hcp Ru Σ7 (21-30)[0001] symmetrical tilt grain boundary with Ti impurity, one solute per 0.61 nm² of boundary area by r²SCAN (remark: not checked against measurements; the host has moments that may be an artifact) → solute energy at the most stable free-surface site on either side of the fracture, relative to substitutional solution in bulk Ru (negative = segregates) -0.92 eV
F at the coincidence interface of Ru(0001) with Ti-terminated TiN(111), one solute atom per 1.01 nm², matched at 16:13 surface cells, rotated by 13.9°, TiN strained by 0.3% and 0.3% by r²SCAN (remark: not checked against measurements; an idealized interface, with no sites tried inside the TiN; the conductor would break within itself first) → surface segregation energy, substitutional solute in bulk Ru to the Ru fracture surface, negative if bound -5.06 eV
Co at the coincidence boundary between Ru (0001) and WC-prototype TaN (0001) terminated by N, A = 1.01 nm² per solute, coincidence lattice of 16:13 surface meshes, azimuthal rotation 13.9°, TaN strained by 2.2% and 2.2% by r²SCAN (remark: not checked against measurements; an idealized interface, with no sites tried inside the TaN; the fracture surfaces are metastable) → solute free-surface segregation energy, TaN fracture surface vs bulk Ru substitutional site (negative if favourable) -0.64 eV
molybdenum at the coincidence interface joining Ru(0001) to a graphene bilayer, one solute atom per 0.82 nm², matched at 13:16 surface cells, rotated by 13.9°, graphene strained by -1% and -1% by r2SCAN+rVV10 (remark: not checked against measurements; an idealized interface, with no sites tried inside the graphene) → surface segregation energy, substitutional solute in bulk Ru to the Ru fracture surface, negative if bound -0.33 eV
tantalum segregated at the Ru(0001)∥O-terminated α-quartz SiO2(0001) coincidence interface, A = 0.82 nm² per solute, coincidence lattice of 13:4 surface meshes, azimuthal rotation 13.9°, SiO2 strained by -0.9% and -0.9% by r²SCAN (remark: not checked against measurements; an idealized interface, with no sites tried inside the SiO2; a lower, rearranged form isn't counted; the fracture surfaces are metastable; the bare oxygen-rich face may have a lower form) → surface segregation energy, substitutional solute in bulk Ru to the Ru fracture surface, negative if bound -0.43 eV
Ti at the coincidence interface of Ru(0001) with β-Si3N4(0001), one solute atom per 1.58 nm², matched at 25:3 surface cells, rotated by 30°, Si3N4 strained by 2.6% and 2.6% by r²SCAN (remark: not checked against measurements; an idealized interface, with no sites tried inside the Si3N4) → surface segregation energy, substitutional solute in bulk Ru to the Ru fracture surface, negative if bound -0.58 eV